Calculations on a neutral S-on-Se antisite (next to 3 W) in W3MoS5Se3 (space group Pm) (24-atom cell, from the pure elements) with DFT (PBEsol) (remark: doubtful: it includes the strain energy of another functional's geometry) yield a formation energy E$_f$ of -0.63 eV. With DFT (PBE), we obtain for the trigonal CoNi$_2$Al$_3$ (10$\bar{1}$0) surface (space group P$\bar{3}$m1) (14.0 Å thick layer) (remark: doubtful: it includes the strain energy of another functional's geometry) an E$_{surf}$ of 2.13 J/m2. With DFT (PBE), we obtain for the ilmenite NaSbO$_3$ (10$\bar{1}$1) surface (9.0 Å thick layer) an average nearest-neighbor distance of 2.046 Å, a vertical distance between the film's topmost and bottommost nuclei of 8.674 Å and a shortest interatomic contact of 1.867 Å. With DFT (PBEsol), we obtain for the orthorhombic TiNbGe$_4$ (110) surface (space group F222) (8.6 Å thick layer) a DOS within ~0.2 eV of E$_F$ of 0.688 states/eV per atom.